When Be/Zr co-substituted wurtzite GaN with cation-site fractions of 25% Be and 25% Zr (stress-free, one quasi-random Ga24Be12Zr12N48 cell, uniform polarization reversal through the layered hexagonal structure) is calculated with r2SCAN (remark: the same calculation in r2SCAN+rVV10 missed its lab check; real films switch at far lower fields), the intrinsic coercive field from the maximum slope of the switching path, forward is 23.5 MV/cm and the ideal coercive field from the steepest point of the switching energy profile, backward is 20.2 MV/cm.
We ran PBEsol on HSE06 geometries on a chromium–zinc defect pair (Cr(i)–Zn(Si)) in silicon (charge -1, spin 5/2, about C3v symmetry, nucleus: Si with 4 Si at 2.36 Å, 4.53 Å from the atom with the most spin, mean of 3 alike) and found that its N↑ − N↓ in the atom's Voronoi cell is 0.011 electrons.
We ran optB88-vdW//rev-vdW-DF2 on the reaction ScCp3* → Sc(cyclo[CCHCHCHCH])Cp2* + H* on Al/Sc-terminated Al3Sc(111) precovered with 6.9 H per nm² (2.03 nm² cell) (remark: the same calculation in rev-vdW-DF2 missed its lab check on clean surfaces' barriers; the surface itself rearranges; the search may have missed a lower arrangement of the layer; any barrier to entering the layer is left out; only an estimate, as no saddle converged) and found that its transition-state energy referenced to the vapour-phase reactant is -0.50 eV.
We ran r2SCAN on an In atom (bonded to 6 O; 3.70 Å from the defect) at an O vacancy holding one H (charge +1; as H on metal; the missing O was bonded to 1 In and 2 Ga; nearest metals Ga at 1.9 Å, Ga at 2.1 Å, In at 2.2 Å, Ga at 3.6 Å and Ga at 3.6 Å) in amorphous In-Ga oxide (In:Ga = 1:5) (remark: not checked against measurements; a learned potential made the glass; without the cell's charged background, about 0.2 eV higher per unit of positive charge; with the core hole its sign may differ) and found that its initial-state indium 1s core-electron binding energy minus its mean value in the film without defects is -0.39 eV and its initial-state ΔBE(In 1s) vs. the same atom without the defect is 0.05 eV.
We ran r2SCAN on an O atom (bonded to 2 Ga and 1 Zn; 3.44 Å from the defect) at an O vacancy (charge 0; the missing O was bonded to 2 In, 1 Ga and 1 Zn; nearest metals In at 1.8 Å, Zn at 1.9 Å, In at 2.3 Å, Zn at 3.2 Å and Ga at 3.2 Å) in amorphous In-Ga-Zn-O (In:Ga:Zn = 1:3:2) (remark: such values missed their lab check; a learned potential made the glass; includes a lasting rearrangement of the glass; the sign means little, as η is near 1) and found that its ¹⁷O quadrupole coupling constant (C_Q) is -2.25 MHz and its quadrupole asymmetry parameter η is 1.
When Si diffusion along the coincidence interface between Cu (111) and Ru (0001) (matched at 13:12 surface cells, rotated by 16.1°, Ru strained by -2.7% and -2.7%) is calculated with r2SCAN (remark: this method missed its lab check; an idealized interface), the Q = E_f + E_m along [-101] (E_f = 0 if no defect must form) is 1.46 eV, the Q = E_f + E_m along [1-21] (E_f = 0 if no defect must form) is 1.46 eV, the minimum activation energy over directions, referenced to bulk diffusion is -0.35 eV and the segregation-corrected activation energy difference, Q_gb + E_seg − Q_bulk (easiest direction) is -0.86 eV.
We ran ωB97X-D3(BJ) on the protonolysis channel of the gas-phase InCl3 + HN(CH3)2 reaction leading to In(N(CH3)2)Cl2 + HCl and found that its ΔS_rxn at 298 K and 1 bar is -14.0 J/(mol K) and its vibrational zero-point term in Δ_rH is -13.6 kJ mol⁻¹.
We ran ωB97M-V/SMD//B3LYP-D4 on the aqueous cleavage of the Si-Si bond of Si(OH)3-SiH2CH3 (a cluster model of carbon-doped silicon) by HF2⁻ (3 further explicit waters, etchant at 1 mol/L, associative path) (remark: this method missed its lab check; the change with temperature is unreliable) and found that its ΔG‡(80 °C, largest rise from reactants or any earlier minimum) is 95.7 kJ mol⁻¹ and its base-10 logarithm of the per-bond Eyring rate in s⁻¹ at 80 °C and an etchant concentration of 1 mol L⁻¹ is -1.3.
We ran PW6B95-D3(BJ)//ωB97X-D3(BJ) on the ligand-exchange pathway from HfCl4 + In(CH3)3 to Hf(CH3)Cl3 + In(CH3)2Cl in the gas phase (remark: not checked against measurements) and found that its molar reaction enthalpy Δ_rH at T = 298 K is 21.2 kJ mol⁻¹.
We ran HSE06 on substitutional iridium on the cerium site in ceria (cerium(IV) oxide) (remark: this charge state isn't settled) and found that its closest iridium–oxygen distance, charge state -1 is 1.88 Å, its Ir dopant offset from the lattice site at q = -1 is 1.19 Å, its closest iridium–oxygen distance, charge state -2 is 1.96 Å, its Ir dopant offset from the lattice site at q = -2 is 1.28 Å, its closest iridium–oxygen distance, charge state -3 is 2.01 Å and its Ir dopant offset from the lattice site at q = -3 is 1.40 Å.
We ran DD-PBE0 on HSE06 geometries on substitutional osmium on the silicon site in alpha-quartz silicon dioxide (charge -1, spin 3/2, about C2 symmetry, nucleus: Si with 4 O at 1.60 to 1.63 Å, 3.01 Å from the atom with the most spin, mean of 2 alike) and found that its N↑ − N↓ in the atom's Voronoi cell is 0.003 electrons.
We ran PBEsol ΔSCF on r2SCAN+rVV10 geometries on a Cl atom (bonded to Cl) of intact adsorbed Cl2 on pristine β-Si3N4(0001) (coverage 0.67 per nm²) (remark: not checked against measurements; the surface is metastable, as it has a lower form; at best metastable, as a reacted form is lower; less sure, as electrons probably drifted into a level that the hole pulls down) and found that its BE(Cl 2p3/2) − BE(Cl 2p3/2, Cl bonded to Cl in Cl2 gas) is -3.52 eV.
We ran r2SCAN+rVV10 on a neutral Mg atom on In's site in clean InP (110) (1.47 nm² cell) (remark: this method missed its lab check) and found that its segregation energy from the sixth atomic layer to the top atomic layer, negative if favourable is -0.13 eV, its E_seg(6→2), negative = favourable is 0.02 eV, its segregation energy from the 6th to the 3rd atomic layer, negative if favorable is -0.02 eV and its segregation energy to the 4th atomic layer from the 6th (negative = energetically favored) is -0.02 eV.
When an ordered monolayer of the carboxylic acid C12H24O3 (R-COOH → RCOO* + H*, R = 11-hydroxyundecyl, H* on a surface anion) on uncovered (110) surface of TiO2 with the rutile structure (3.49 molecules per nm², 2 per cell) is calculated with BEEF-vdW on rev-vdW-DF2 geometries (remark: this kind of calculation missed its lab check; sensitive to the slab's thickness; such changes were mostly too negative), the change in work function after coating, taken as the vacuum-level step with band bending neglected is -0.91 eV.
When polar orthorhombic (Pca21) ZrO2 with In on 6.25% of the cation sites and compensating vacancies on 1.56% of the O sites (clamped to the polar phase's (111) plane at +2% biaxial strain, in its own lowest orientation, one quasi-random Zr30In2O63 cell) is calculated with r2SCAN (remark: not checked against measurements), the energy relative to the polar orthorhombic Pca2_1 film is 0.0 meV per formula unit.
When the reaction Ir(MeCp)(chd)* → Ir(cyclo[C(CH2)CHCHCHCH])(chd)* + H* on Ir(211) precovered with 5.5 H per nm² (1.82 nm² cell, chd: 1,3-cyclohexadiene) is calculated with harmonic transition-state theory on optB88-vdW//rev-vdW-DF2 (remark: the same calculation in rev-vdW-DF2 missed its lab check on clean surfaces' barriers; an adsorbate's ring lies on the surface, and has nearly left its metal; may be too fast, as any rise to the separated fragments isn't counted), the log10 of the rate constant of the forward reaction in s⁻¹ at 200 °C is 6.9, the log10 of the rate constant of the forward reaction in s⁻¹ at 300 °C is 8.0 and the log10 of the rate constant of the forward reaction in s⁻¹ at 400 °C is 8.8.
We ran PBEsol on HSE06 geometries on an N dangling bond (backed by three Ga) (charge 0; spin moment 1 μB; 1.0 Å into the GaN from the interface at the N face (000-1) of GaN; nearest its centre are N at 0.0 Å, Ga at 1.9 Å and Ga at 1.9 Å) in a stack of Si3N4 on polar-face GaN (remark: atoms' shifts narrowly missed their lab check; one small model of the interface) and found that its initial-state N 1s BE with the defect minus that without it, for one atom 0.0 Å from the defect center is -0.06 eV, its mean initial-state Ga 2p core-electron binding energy shift (ΔCEBE) induced by the defect on 3 atoms lying 1.9 Å from its centre is -0.18 eV, its mean initial-state N 1s core-electron binding energy shift (ΔCEBE) induced by the defect on 3 atoms lying 3.0 Å from its centre is -0.06 eV, its initial-state Ga 2p BE with the defect minus that without it, for one atom 3.0 Å from the defect center is -0.07 eV, its average initial-state N 1s BE shift due to the defect for the 5 atoms in the lower-valued of 2 groups 3.2 Å from its center is -0.05 eV and its initial-state N 1s core-electron binding energy shift (ΔCEBE) induced by the defect on one atom lying 3.2 Å from its centre, the higher in value of 2 classes at that radius is 0.01 eV.
We ran r2SCAN on tungsten carbide (P-6m2) (WC-type structure, under a constant hydrostatic pressure of 4 GPa, in tension along [0001], other stresses relaxed, stress and strain counted from the hydrostatic state) (remark: past the first instability in r2SCAN) and found that its strain perpendicular to both the pulling direction and [2-1-10] at 15% axial extension is -2.2 %, its strain perpendicular to both the pulling direction and [2-1-10] at 17.5% axial extension is -2.5 %, its strain perpendicular to both the pulling direction and [2-1-10] at 20% axial extension is -2.8 %, its strain perpendicular to both the pulling direction and [2-1-10] at 22.5% axial extension is -3.2 %, its strain perpendicular to both the pulling direction and [2-1-10] at 25% axial extension is -3.7 % and its strain perpendicular to both the pulling direction and [2-1-10] at 27.5% axial extension is -4.1 %.
We ran r2SCAN molecular dynamics on the O primary knock-on atom (PKA) in IGZO (layered, Ga/Zn-ordered structure, axes b < a < c, bonded to 2 Ga and 2 Zn, 182-atom cell at 0 K, kicked about 3° off [010], 33° from pointing at a bonded neighbour, on a line that passes 0.2 Å from the O atom 3.3 Å ahead, one trajectory after a recoil of 17.2 eV) (remark: may be off, as a trajectory didn't conserve energy well; may depend on the k-points and the cell's size) and found that its E_pot(t = 3.12 fs) − E_pot(perfect crystal) is 1.68 eV, its E_pot(t = 3.91 fs) − E_pot(perfect crystal) is 2.75 eV, its E_pot(t = 5.5 fs) − E_pot(perfect crystal) is 5.49 eV, its E_pot(t = 9.03 fs) − E_pot(perfect crystal) is 6.85 eV, its E_pot(t = 13.18 fs) − E_pot(perfect crystal) is 4.73 eV and its E_pot(t = 18.38 fs) − E_pot(perfect crystal) is 7.02 eV.
We ran PBEsol on HSE06 geometries on a molybdenum–magnesium defect pair (Mo(In)–Mg(In)) in bixbyite indium sesquioxide (Ia-3) (charge +1, spin 1/2, on the In site with 6 O at a mean 2.18 Å and the In site with 6 O at a mean 2.19 Å, about C1 symmetry, nucleus: Mo with 6 O at 1.81 to 2.20 Å, part of the defect and with the most spin) (remark: not checked against measurements) and found that its quadrupole coupling constant e²qQ/h of ⁹⁵Mo is -3.36 MHz.
When dissociation of adsorbed HCl into Cl* and H* on Mo(321) at a Cl precoverage of 7.2 nm⁻² (1.11 nm² cell) is calculated with optB88-vdW//rev-vdW-DF2 (remark: the same calculation in rev-vdW-DF2 missed its lab check on clean surfaces' barriers; the saddle has no imaginary mode on a rigid slab; the saddle is mainly another motion than the bond's breaking), the transition-state energy relative to the adsorbed reactant is 0.02 eV and the activation energy of the reverse reaction from the separately adsorbed products is 1.95 eV.
We ran RPBE on r2SCAN geometries on vacancy-mediated migration of gold in molybdenum phosphide (P-6m2) (on Mo's site, paired with a vacancy of Mo) (remark: not checked against measurements; a structure wasn't relaxed in its final electronic state; a saddle isn't fully relaxed; activation energies built on it missed their lab check) and found that its in-plane migration barrier, (001) plane is 3.74 eV, its upper bound on the 3D migration barrier is 5.19 eV and its maximum saddle-point energy of the dopant-moving jumps, with the lowest dopant–vacancy pair as zero is 0.24 eV.
We ran DD-r2SCAN on an oxygen–bismuth defect pair (O(i)–Bi(Ge)) in germanium (net spin 1 μB at charge 0 and 0 μB at charge -1) (remark: one charge is never the lowest (negative U); the pair isn't bound at some charges) and found that its ΔQ in the one-dimensional configuration coordinate diagram (0/-1) is 4.74 amu^½ Å and its largest shift in atomic position between the relaxed 0 and -1 charge states is 0.44 Å.
When the reaction Ru(C2H5)Cp(CO)2* + O* → Ru(CH3CH)Cp(CO)2* + OH* on Ru(10-15) precovered with 5.9 O per nm² (1.69 nm² cell) is calculated with RPBE//rev-vdW-DF2 (remark: the layer rearranges into a higher form than its reference, and a lower one may exist; the search may have missed a lower arrangement of the layer; the clean surface's cell may differ in width; it binds differently on the clean surface), the ΔE_TS relative to the clean surface (gas-phase reference for both) is 1.37 eV.
We ran PBEsol (partly with r2SCAN force constants) + T-matrix and Boltzmann transport on V_Zn in zinc telluride (charge -2, no free-carrier scattering) (remark: the same calculation in r2SCAN missed its lab check on dopants that give free carriers; the defect's scattering is probably a little low; a lower structure may have been missed; this charge state may not be the stable one) and found that its defect density required to reduce the lattice thermal conductivity by 10% at 300 K is 6.7e+18 cm^-3 and its defect density required to reduce the lattice thermal conductivity by 50% at 300 K is 8.4e+19 cm^-3.
When SiH3(NMe2) adsorbed on GaAs(110), with one OH on each top Ga and one H on each top As (coverage 0.74 per nm², intact) is calculated with ωB97M-V//r2SCAN+rVV10 (remark: not checked against measurements; the surface is metastable, as it has a lower form; a bond of the surface opens), the E_slab+ads − E_slab − E_ads,free is -0.79 eV.
We ran r2SCAN on an In atom (with a share of the trapped electrons; neighbours O at 2.13, 2.15, 2.23 and 2.28 Å; nearest metal Zn at 2.61 Å; 4.44 Å from the defect) at interstitial H (charge -1; as a hydroxyl; nearest metals Zn at 2.3 Å, In at 2.5 Å, Zn at 2.5 Å, Zn at 2.7 Å and In at 3.0 Å) in non-crystalline In-Zn oxide of metal composition In:Zn = 1:1 (remark: such values missed their lab check, which had only other elements; a learned potential made the glass; it may ionize in a larger cell; metals trap two of the electrons, and in HSE06 such forms are almost never as stable as charge +1; includes a lasting rearrangement of the glass) and found that its ¹¹⁵In quadrupole coupling C_Q (eQV_zz/h) is 260 MHz and its quadrupole asymmetry parameter η is 0.63.
When polar orthorhombic (Pca21) Hf0.75Zr0.25O2 with Gd on 6.25% of the cation sites and compensating vacancies on 1.56% of the O sites (stress-free, one quasi-random Hf23Zr7Gd2O63 cell, uniform polarization reversal with oxygen crossing the cation planes, through Pbcm) is calculated with r2SCAN (remark: not checked against measurements), the ferroelectric switching energy barrier is 162.6 meV per formula unit, the energy difference between the reversed and initial states at fixed dopant positions is 3.0 meV per formula unit and the half the switched polarization along c is 67.7 μC cm⁻².
When substitutional scandium on the lead site in tetragonal lead titanium oxide (P4mm) is calculated with r2SCAN with HSE06 band edges (remark: a further charge may be stable; this method missed its lab check), the highest stable charge state is 1 e and the lowest thermodynamically stable charge state is 0.00 e.
When nitrogen interstitial migration in vanadium aluminum carbide (P6_3/mmc) (at the highest saddle for diffusion in three dimensions, N next to 6 V, host C displaced off the lattice sites) is calculated with r2SCAN (remark: rough, from a coarse k-mesh), the Ω_rel is 8.5 Å³.
We ran r2SCAN+rVV10 on rescaled r2SCAN geometries on C bound to the Ru vacancy in ruthenium oxide (P4_2/mnm) (C next to 3 O, including the vacancy's formation, C taken from CH4 with release of H2, removed Ru referred to the pure element) (remark: not checked against measurements; run without spin, though r2SCAN would give the crystal moments) and found that its solution energy without ZPE correction is 3.48 eV and its heat of solution with the ZPE correction calculated in r2SCAN is 3.00 eV.
When the etch step CH3Cl(g) → CH3 (on 1 Al and 2 Ru) + Cl (on 2 Ru) (CH3Cl breaking its C-Cl bond) on clean RuAl(110) surface (1.00 nm² cell) is calculated with r2SCAN+rVV10 (remark: not checked against measurements; r2SCAN+rVV10's magnetism here may be an artefact), the activation barrier relative to the adsorbed state is 0.75 eV and the TS energy relative to separated reactants is -0.05 eV.